According to GGA-PBEsol, the band of the Si-O stretch of O bonded to three Al and Si (mixed with the symmetric Al-O stretch of O bonded to three Al and Si; one mode per cell) at the reacting site after the step SiMe3Cl → SiMe3* + Cl* on bare α-Al₂O₃(0001) slab (lateral cell size 1.4 nm²) (remark: not checked against measurements; other bonds also changed, which the equation doesn't show; the product may have lower forms) has an infrared intensity (per cell, field normal to the surface) of 98 km/mol.
According to HSE06-D3(BJ), the band of the rock of CH3 bonded to N (the higher in wavenumber of 2 such; 4 modes per cell) at the reacting site after the step Hf(NMe2)4 → Hf(NMe2)3* + NMe2* on bare AlN(10-10) (lateral cell size 0.9 nm²) (remark: not checked against measurements; this method's intensities are noisy here, and weak ones by twofold or more; the product may have lower forms) has an infrared intensity (per cell, field normal to the surface) of 42 km/mol.
According to r2SCAN+rVV10, the band of the bend of OH bonded to Si (mixed with the torsion of OH bonded to Si; the lower in wavenumber of 2 such; one mode per cell) at the reacting site after the step O-HfI3* + NH3 → O-HfI2(NH2)* + HI (earlier: HfI4 binds at O-H and loses I as HI) on α-cristobalite SiO2(101) with 4.9 single silanols per nm² (1.6 nm² cell) (remark: not checked against measurements; the product may have lower forms) has an infrared intensity (per cell, field normal to the surface) of 64 km/mol.
At the rev-vdW-DF2 level, the band of the rock of CH3 bonded to N (mixed with the antisymmetric N-C stretch of CH3 bonded to N; the 2nd highest in wavenumber of 3 such; 10 modes per cell) at the reacting site after the step Hf(NMe2)4 → Hf(NMe2)3* + NMe2* on bare GaN(10-10) (1.0 nm² cell) (remark: not checked against measurements; the product may have lower forms) shows an infrared intensity (per cell, field normal to the surface) of 11 km/mol.
At the rev-vdW-DF2 level, the band of the symmetric C-H stretch of CH3 bonded to In (one mode per cell) at the reacting site after the step InMe3 → InMe2* + Me* on pristine Mo(110) (lateral cell size 1.1 nm²) (remark: not checked against measurements; the product may have lower forms) shows an infrared intensity (per cell, field normal to the surface) of 6.3 km/mol.
At the GGA-PBEsol level, the band of the O-H stretch of hydrogen-bonded OH bonded to two La and Mo (one mode per cell) at the reacting site after the step O-H* + MoO2Cl2 → O-MoO2Cl* + HCl on hydroxylated hexagonal La₂O₃(0001) with 10.0 × 10¹⁴ OH per cm² (lateral cell size 1.2 nm²) (remark: not checked against measurements; one of several forms of this termination; the product may have lower forms; rough, from few k-points) shows an infrared intensity (per cell, summed over both in-plane directions) of 1300 km/mol.
According to rev-vdW-DF2, the band of the bend of OH bonded to Ga and In (the higher in wavenumber of 2 such; one mode per cell) at the reacting site before the step O-MoO2Cl* + H2O → O-MoO2(OH)* + HCl (earlier: MoO2Cl2 binds at O-H and loses Cl as HCl) on amorphous InGaZnO4 with 6.9 OH per nm² (1.2 nm² cell) (remark: not checked against measurements; one small patch, and a learned potential made the glass) has an infrared intensity (per cell, field normal to the surface) of 0.3 km/mol.
According to r2SCAN+rVV10, the band of the skeletal bend at N bonded to two C and two Ru (mixed with the symmetric Ru-N stretch of N bonded to two C and two Ru; the higher in wavenumber of 2 such; one mode per cell) at the reacting site after the step Hf(NMe2)4 → Hf(NMe2)3* + NMe2* on Ru(0001), with a quarter layer of O in hcp hollows (2×2) (1.0 nm² cell) (remark: not checked against measurements; the product may have lower forms) has an infrared intensity (per cell, field normal to the surface) of 0.3 km/mol.
At the GGA-PBEsol level, the band of the bend of NH bonded to two Si (2 modes per cell) at the reacting site before the step Ru(chd)(CO)3 → Ru(chd)(CO)2* + CO (chd = 1,3-cyclohexadiene) on β-Si3N4(0001) with 6.0 NH2 and 6.0 NH per nm² (1.5 nm² cell) (remark: not checked against measurements) shows an infrared intensity (per cell, field normal to the surface) of 20 km/mol.
At the rev-vdW-DF2 level, the band of the symmetric As-H stretch of AsH2 bonded to Si (one mode per cell) at the reacting site after the step AsH3(g) → AsH2* + H* (at the two atoms of one dimer (bare Si and bare Si)) on Si₀.₂₅Ge₀.₇₅(001)-2×1 (clean) (lateral cell size 2.5 nm²) (remark: not checked against measurements; the product may have lower forms) shows an infrared intensity (per cell, field normal to the surface) of 0.0 km/mol.
According to GGA-PBEsol, the band of the umbrella of CH3 bonded to N (mixed with the antisymmetric deformation of CH3 bonded to Si; 2 modes per cell) at the reacting site after the step SiMe3* → SiMe2* + Me* (earlier: SiMe3(NMe2) dissociates at its bond to NMe2) on bare Ir(111) (1.0 nm² cell) (remark: not checked against measurements; the product may have lower forms) has an infrared intensity (per cell, field normal to the surface) of 1.4 km/mol.
At the rev-vdW-DF2 level, the band of the Hf-O stretch of OH bonded to Hf (one mode per cell) at the reacting site before the step O-H* + TaCl5 → O-TaCl4* + HCl on OH-covered monoclinic HfO₂(-111) (2.3 terminal OH nm⁻², 2.3 bridging OH nm⁻²) (lateral cell size 1.3 nm²) (remark: not checked against measurements; less sure, as it couples to atoms that were held) shows an infrared intensity (per cell, field normal to the surface) of 26 km/mol.
According to r2SCAN+rVV10, the band of the antisymmetric Si-H stretch of SiH3 bonded to Ge (2 modes per cell) at the reacting site after the step SiH4(g) → SiH3* + H* (at the two atoms of one dimer (bare Ge and bare Ge)) on Ge(001)-2×1 with all other surface sites capped by Cl (lateral cell size 2.6 nm²) (remark: not checked against measurements; the product may have lower forms) has an infrared intensity (per cell, field normal to the surface) of 1.2 km/mol.
At the r2SCAN+rVV10 level, the band of the rock of GeH2 bonded to two Ge (mixed with the rock of GeH3 bonded to Ge; one mode per cell) at the reacting site after the step Ge2H6(g) → Ge2H5* + H* (at the two atoms of one dimer (bare Ge and bare Ge)) on otherwise H-covered Si(001)-2×1 (2.4 nm² cell) (remark: not checked against measurements; the product may have lower forms) shows an infrared intensity (per cell, field normal to the surface) of 1.0 km/mol.
At the rev-vdW-DF2 level, the band of the Si-O stretch of OH bonded to Si (mixed with the bend of OH bonded to Si; motion of the slab's own bonds; the higher in wavenumber of 2 such; 3 modes per cell) at the reacting site before the step O-H* + HfCl4 → O-HfCl3* + HCl on Si₀.₅Ge₀.₅(100) surface with OH on the dimer Si and H on the dimer Ge, in a zigzag pattern along each row (lateral cell size 1.2 nm²) (remark: not checked against measurements; one random arrangement of the alloy) shows an infrared intensity (per cell, field normal to the surface) of 19 km/mol.
At the GGA-PBEsol level, the band of the in-plane vibration of H bonded to three Cu (the higher in wavenumber of 2 such; one mode per cell) at the reacting site after the step aniline → NHPh* + H* (aniline dissociates at a bond to H) on pristine Cu(111) (lateral cell size 0.9 nm²) (remark: not checked against measurements; the product may have lower forms) shows an infrared intensity (per cell, field normal to the surface) of 0.1 km/mol.